* LiTaO3 (Pnma, no. 62), V_Ta: r²SCAN with HSE06 band edges unpaired electrons (charge +2) 1, unpaired electrons (charge +1) 0.00, unpaired electrons (charge 0) 1, unpaired electrons (charge -1) 0.00, unpaired electrons (charge -5) 0.00